DFT results

Within DFT-r2SCAN, tetragonal Nb₄FeP (P4/mcc) is found to have a g(EF) of 0.80 per eV per atom.